We ran r²SCAN on LiZn2AlS4 in I-42m and found that its volume is 20 Å³/atom.